DFT results

GeTi2O6 (C222); HSEsol; calculated minimum vertical band gap: 5.298 eV
ReSSe (R3m); PBE+D3(BJ); volume per atom: 18.0 Å³ per atom
ZrSnO4 (P-3m1), biaxial ε_∥ = +0.75%, (0001) plane; PBE+D3(BJ); unit cell dimension a: 3.271 Å; lattice constant c: 9.092 Å; crystallographic density D_x: 5.400 g/cc; mean nearest-neighbour distance: 2.126 Å; shortest Sn nearest-neighbour distance: 2.132 Å; d_max from Sn to its first coordination shell: 2.132 Å
EuGeN2 (P3m1), uniaxially strained by -1.2% along [1-100]; DFT-PBEsol; unit cell dimension a: 3.444 Å; lattice constant c: 5.913 Å; crystallographic density D_x: 6.851 g/cc; mean nearest-neighbour distance: 1.980 Å; shortest N nearest-neighbour distance: 1.808 Å; d_max from N to its first coordination shell: 2.084 Å
wolframite-type ferrous tungstate, spin-paired calculation; DFT (r2SCAN) (remark: doubtful: it includes the strain energy of another functional's geometry); energy difference E − E(FM start): 1152 meV per Fe atom
VNbN2 (P63/mmc); DFT (r2SCAN); electronic density of states near the Fermi level (within about 0.2 eV): 0.289 states/eV per atom
CuSe3 (P4/mmm); PET-OMAD-S (machine-learned potential); ΔE_f: 0.09 eV/atom
tungsten(IV) selenide, 2D form, biaxially strained in plane by +0.5%; DFT-PBEsol; hole effective mass m_h* harmonically averaged over directions: 0.431 mₑ; strain-induced change in total energy: 0.693 meV/atom; mean in-plane 2D stress (positive = tensile): 0.752 N/m
PbCaW2S6 (P4/mmm); SevenNet-l3i5 (machine-learned potential); volume per atom: 21.7 Å³ per atom
Nb3NiAl2C (Fd-3m); DFT-PBE; magnetic moment: 0.00 μB per atom
dihafnium nitride (P42/mnm); DFT (LDA); electronic density of states near the Fermi level (within about 0.2 eV): 0.418 states/eV per atom
ordered Sc0.75Ga0.25N (Pm-3m), cell parameters taken from Sc3InN4; DFT-PBE; mean nearest-neighbour distance: 2.282 Å; mean distance d_avg of the 6 nearest atoms from the Ga site: 2.282 Å
Bi2FeAlO6 (R3), biaxial ε_∥ = +1%, (0001) plane; PBE+U (remark: not the ground state); magnetic moment: 0.50 μB per atom
LuNbO4 (Cmmm); MACE-MPA-0 (machine-learned potential); K_0: 172 GPa
PtNiGeSi (Pm), biaxial ε_∥ = -1%, (010) plane; PET-OMat-S (machine-learned potential); volume per atom: 14.4 Å³ per atom
indium(II) sulfide (C2/m), biaxial ε_∥ = -1%, (001) plane; r2SCAN+rVV10; lowest Γ-point phonon frequency excluding acoustic modes (imaginary reported as negative): 66.49 cm⁻¹
Tb3Ni3Bi4 (I-43d); DFT-PBE; volume per atom: 22.9 Å³ per atom
K2NiF4-type dipotassium manganese tetrafluoride, uniaxially strained by +0.75% along [110]; DFT-PBEsol; unit cell dimension a: 4.184 Å; lattice constant c: 13.09 Å; crystallographic density D_x: 3.031 g/cc; mean nearest-neighbour distance: 2.225 Å; shortest Mn nearest-neighbour distance: 2.092 Å; d_max from Mn to its first coordination shell: 2.093 Å; vs expt.: unstrained K2MnF4 (K2NiF4 type, I4/mmm): density 3 g/cm³ (pycnometry); unstrained K2MnF4 (K2NiF4 type, tetragonal, I4/mmm): a = 4.19, c = 13.2 Å (X-ray powder diffraction)
CoVSi2 (P21); DFT-PBEsol; ΔE_f: -0.54 eV/atom
TiSnS4, sheet; DFT-PBE; VBM depth below vacuum: 6.42 eV
ScGa2AlO6 (R3); MACE-MPA-0 (machine-learned potential); K_0: 191 GPa
Tl2MnCoBr6 (P-3m1), under biaxial strain of +2.25% in the (0001) plane, other dimensions fixed; DFT-PBE; mean nearest-neighbour distance: 2.775 Å; shortest Tl nearest-neighbour distance: 3.419 Å; d_max from Tl to its first coordination shell: 3.855 Å
HgPtF6 (R-3m); DFT-PBE; volume per atom: 17.8 Å³ per atom
NaCl-type calcium monoselenide, uniaxially strained by +0.75% along [110]; DFT-PBE; volume per atom: 26.6 Å³ per atom